| compound | system | functional | remark | result |
|---|---|---|---|---|
| hydrogenated amorphous silicon carbide (SiC:H) with 42% H (modelled as Si40C44H60) | one He atom, at one cell's lowest site, centred 2.42 Å from the nearest atom of the undisturbed glass, closest contact He to H 2.44 Å, at rest | r2SCAN+rVV10 | the glass is a bond-switching model | largest harmonic wavenumber of the guest species with the host immobilized 200 1/cm; 2nd highest harmonic vibrational wavenumber of the guest in the rigid glass 130 1/cm; guest harm. vib. freq. (3rd highest, glass fixed) 100 1/cm |
| bridged organosilica glass (SiCOH) with 25% CH2 and 75% O bridges (simulated as Si32C16O48H32) | one CO molecule, at rest in the deepest energy well of a single cell, centered 3.26 Å from the closest atom of the undisturbed matrix, with a closest contact of 3.07 Å between O and H | r2SCAN+rVV10 | the glass is a bond-switching model | largest harmonic wavenumber of the guest species with the host immobilized 2180 1/cm; 2nd highest harmonic vibrational wavenumber of the guest in the rigid glass 100 1/cm; guest harm. vib. freq. (3rd highest, glass fixed) 60 1/cm; 4th highest harmonic frequency of the guest (host atoms fixed) 50 1/cm; 5th highest harmonic frequency of the guest (host atoms fixed) 30 1/cm |
| a-SiOCN containing 11 at.% H (Si40O40N18C10H14 cell) | one Xe atom, transition-state geometry, one cell's bottleneck, ring composition 9 Si, 6 N, 3 O, center 1.75 Å from the nearest unperturbed host atom, shortest guest–host distance 2.48 Å (Xe–H) | r2SCAN+rVV10 | the glass is a bond-switching model | largest harmonic wavenumber of the guest species with the host immobilized 160 1/cm; 2nd highest harmonic vibrational wavenumber of the guest in the rigid glass 110 1/cm |
| densified glassy SiO2 | one H2O molecule, guest at the saddle point in one glass model's migration bottleneck, inside a ring with 10 Si and 10 O members, centred 1.91 Å from the nearest atom before gas insertion, tightest contact H to O 1.69 Å | r2SCAN+rVV10 | the glass is a bond-switching model | largest harmonic wavenumber of the guest species with the host immobilized 3780 1/cm; 2nd highest harmonic vibrational wavenumber of the guest in the rigid glass 3650 1/cm; guest harm. vib. freq. (3rd highest, glass fixed) 1670 1/cm; 4th highest harmonic frequency of the guest (host atoms fixed) 660 1/cm; 5th highest harmonic frequency of the guest (host atoms fixed) 460 1/cm; 6th highest harmonic frequency of the guest (host atoms fixed) 380 1/cm |
| hydrogenated amorphous silicon, with 10% H (modelled as H12Si108) | one N2 molecule, at one cell's lowest site, centred 2.77 Å from the nearest atom of the undisturbed glass, closest contact N to Si 2.77 Å, at rest | r2SCAN+rVV10 | a learned potential made the glass; for the intact gas, which may also react with the glass | largest harmonic wavenumber of the guest species with the host immobilized 2340 1/cm; 2nd highest harmonic vibrational wavenumber of the guest in the rigid glass 230 1/cm; guest harm. vib. freq. (3rd highest, glass fixed) 210 1/cm; 4th highest harmonic frequency of the guest (host atoms fixed) 150 1/cm; 5th highest harmonic frequency of the guest (host atoms fixed) 150 1/cm; 6th highest harmonic frequency of the guest (host atoms fixed) 80 1/cm |
| amorphous silicon oxyfluoride (SiOF) whose F atomic fraction is 7% (represented by Si36F8O68) | one He atom, guest at the saddle point in one glass model's migration bottleneck, inside a ring with 12 Si and 12 O members, centred 2.53 Å from the nearest atom before gas insertion, tightest contact He to O 2.60 Å | r2SCAN+rVV10 | the glass is a bond-switching model | largest harmonic wavenumber of the guest species with the host immobilized 240 1/cm; 2nd highest harmonic vibrational wavenumber of the guest in the rigid glass 150 1/cm |
| porous methylated silica glass (SiCOH) containing two CH3 groups per three Si (modeled by Si27C18O45H54) | one CH4 molecule, lowest-energy interstitial site of one cell, centre 2.91 Å from the nearest pristine host atom, shortest nonbonded contact H···H 2.51 Å, static configuration | r2SCAN+rVV10 | the glass is a bond-switching model | 7th highest harmonic frequency of the guest (host atoms fixed) 1320 1/cm; 8th highest harmonic frequency of the guest (host atoms fixed) 1310 1/cm; 9th highest harmonic frequency of the guest (host atoms fixed) 1300 1/cm; 10th highest harmonic frequency of the guest (host atoms fixed) 140 1/cm; 11th highest harmonic frequency of the guest (host atoms fixed) 130 1/cm; 12th highest harmonic frequency of the guest (host atoms fixed) 100 1/cm |
| amorphous SiBCN with 8% H (modelled as Si28B24N54C8H10) | one NH3 molecule, at one cell's bottleneck, in a ring of 6 Si, 3 B, 2 C and 7 N atoms, centred 1.44 Å from the nearest atom of the undisturbed glass, closest contact N to H 1.99 Å, at the transition state | r2SCAN+rVV10 | the glass is a bond-switching model; for the intact gas, which may also react with the glass | largest harmonic wavenumber of the guest species with the host immobilized 3580 1/cm; 2nd highest harmonic vibrational wavenumber of the guest in the rigid glass 3500 1/cm; guest harm. vib. freq. (3rd highest, glass fixed) 3340 1/cm; 4th highest harmonic frequency of the guest (host atoms fixed) 1640 1/cm; 5th highest harmonic frequency of the guest (host atoms fixed) 1590 1/cm; 6th highest harmonic frequency of the guest (host atoms fixed) 1070 1/cm |
| PSG with a 1:8 P:Si atomic ratio (modeled as Si32P4O74) | one He atom, diffusion-path bottleneck for a single cell, surrounding ring of 5 Si, 1 P and 6 O, nearest atom of the undisturbed glass 2.12 Å from the centre, closest gas–glass pair He–O at 2.33 Å, evaluated at the transition state | r2SCAN+rVV10 | the glass is a bond-switching model | largest harmonic wavenumber of the guest species with the host immobilized 470 1/cm; 2nd highest harmonic vibrational wavenumber of the guest in the rigid glass 350 1/cm |
| borophosphosilicate glass with three B and two P to 14 Si (modelled as Si28B6P4O75) | one Ne atom, at one cell's lowest site, centred 3.09 Å from the nearest atom of the undisturbed glass, closest contact Ne to O 3.09 Å, at rest | r2SCAN+rVV10 | the glass is a bond-switching model | largest harmonic wavenumber of the guest species with the host immobilized 70 1/cm; 2nd highest harmonic vibrational wavenumber of the guest in the rigid glass 40 1/cm |
| amorphous hydrogenated silicon carbonitride (a-SiCN:H) containing 39 at.% hydrogen (Si36N22C28H54 model) | one Kr atom, transition state at a single cell's bottleneck: centre to nearest atom of the empty glass 1.34 Å, shortest guest–glass separation Kr···H 2.40 Å | r2SCAN+rVV10 | the glass is a bond-switching model | largest harmonic wavenumber of the guest species with the host immobilized 180 1/cm; 2nd highest harmonic vibrational wavenumber of the guest in the rigid glass 140 1/cm |
| glassy HfAl2O5 | one H2O molecule, transition state at a single cell's bottleneck: centre to nearest atom of the empty glass 1.73 Å, shortest guest–glass separation H···O 1.30 Å | r2SCAN+rVV10 | a learned potential made the glass; for the intact gas, which may also react with the glass | 7th highest harmonic frequency of the guest (host atoms fixed) 630 1/cm; 8th highest harmonic frequency of the guest (host atoms fixed) 390 1/cm |
| glassy Si4O5N2 | one H2O molecule, at one cell's bottleneck, in a ring of 6 Si, 3 N and 3 O atoms, centred 1.77 Å from the nearest atom of the undisturbed glass, closest contact H to N 1.87 Å, at the transition state | r2SCAN+rVV10 | a learned potential made the glass; for the intact gas, which may also react with the glass | 7th highest harmonic frequency of the guest (host atoms fixed) 330 1/cm; 8th highest harmonic frequency of the guest (host atoms fixed) 220 1/cm |
| amorphous HfSiO4 | one He atom, at one cell's lowest site, centred 2.76 Å from the nearest atom of the undisturbed glass, closest contact He to O 2.76 Å, at rest | r2SCAN+rVV10 | a learned potential made the glass | largest harmonic wavenumber of the guest species with the host immobilized 150 1/cm; 2nd highest harmonic vibrational wavenumber of the guest in the rigid glass 150 1/cm; guest harm. vib. freq. (3rd highest, glass fixed) 70 1/cm |
| a-C:H (36 at.% H, C96H54) | one CH4 molecule, saddle point at one cell's diffusion bottleneck, centred 1.65 Å from the closest atom of the pristine glass, with a shortest contact of 1.74 Å (H–H) | r2SCAN+rVV10 | the glass is a bond-switching model | 13th highest harmonic frequency of the guest (host atoms fixed) 310 1/cm; 14th highest harmonic frequency of the guest (host atoms fixed) 190 1/cm |
| hydrogen-free a-SiOC containing 9 at.% carbon (Si42C10O64 cell) | one HCl molecule, diffusion-path bottleneck for a single cell, surrounding ring of 12 Si, 1 C and 11 O, nearest atom of the undisturbed glass 2.72 Å from the centre, closest gas–glass pair H–O at 1.94 Å, evaluated at the transition state | r2SCAN+rVV10 | the glass is a bond-switching model; for the intact gas, which may also react with the glass; the top is approximate, as no saddle converged | largest harmonic wavenumber of the guest species with the host immobilized 2820 1/cm; 2nd highest harmonic vibrational wavenumber of the guest in the rigid glass 500 1/cm; guest harm. vib. freq. (3rd highest, glass fixed) 340 1/cm; 4th highest harmonic frequency of the guest (host atoms fixed) 150 1/cm; 5th highest harmonic frequency of the guest (host atoms fixed) 100 1/cm |
| amorphous carbon-doped silicon oxide (SiCOH) with a methyl/Si molar ratio of unity (represented by Si22C22O33H66) | one N2 molecule, transition state at a single cell's bottleneck: centre to nearest atom of the empty glass 1.94 Å, shortest guest–glass separation N···H 2.44 Å | r2SCAN+rVV10 | the glass is a bond-switching model; what the saddle joins is unconfirmed; a lower path may be missing; the top is approximate, as no saddle converged | largest harmonic wavenumber of the guest species with the host immobilized 2490 1/cm; 2nd highest harmonic vibrational wavenumber of the guest in the rigid glass 160 1/cm; guest harm. vib. freq. (3rd highest, glass fixed) 150 1/cm; 4th highest harmonic frequency of the guest (host atoms fixed) 130 1/cm; 5th highest harmonic frequency of the guest (host atoms fixed) 120 1/cm |
| amorphous hydrogenated silicon carbonitride (a-SiCN:H) containing 21 at.% hydrogen (Si46N32C26H28 model) | one triplet O2 molecule, transition-state geometry, one cell's bottleneck, ring composition 8 Si, 4 C, 4 N, center 1.68 Å from the nearest unperturbed host atom, shortest guest–host distance 1.87 Å (O–H) | r2SCAN+rVV10 | the glass is a bond-switching model; the search can miss sites where the gas takes an electron or reacts; for the intact gas, which may also react with the glass | largest harmonic wavenumber of the guest species with the host immobilized 1440 1/cm; 2nd highest harmonic vibrational wavenumber of the guest in the rigid glass 310 1/cm; guest harm. vib. freq. (3rd highest, glass fixed) 280 1/cm; 4th highest harmonic frequency of the guest (host atoms fixed) 160 1/cm; 5th highest harmonic frequency of the guest (host atoms fixed) 130 1/cm |
| SiN:H (amorphous, H content 20 at.%, model Si44N62H26) | one H2O molecule, saddle point at one cell's diffusion bottleneck, centred 0.76 Å from the closest atom of the pristine glass, with a shortest contact of 1.76 Å (H–H) | r2SCAN+rVV10 | the glass is a bond-switching model; for the intact gas, which may also react with the glass; the gas reacts beyond the saddle | largest harmonic wavenumber of the guest species with the host immobilized 3690 1/cm; 2nd highest harmonic vibrational wavenumber of the guest in the rigid glass 3520 1/cm; guest harm. vib. freq. (3rd highest, glass fixed) 1600 1/cm; 4th highest harmonic frequency of the guest (host atoms fixed) 790 1/cm; 5th highest harmonic frequency of the guest (host atoms fixed) 720 1/cm; 6th highest harmonic frequency of the guest (host atoms fixed) 440 1/cm |
| OSG (SiCOH) with one methyl group per three Si atoms (modeled as Si30C10O55H30) | one Kr atom, at rest in the deepest energy well of a single cell, centered 3.22 Å from the closest atom of the undisturbed matrix, with a closest contact of 3.28 Å between Kr and H | r2SCAN+rVV10 | the glass is a bond-switching model | largest harmonic wavenumber of the guest species with the host immobilized 30 1/cm; 2nd highest harmonic vibrational wavenumber of the guest in the rigid glass 30 1/cm; guest harm. vib. freq. (3rd highest, glass fixed) 20 1/cm |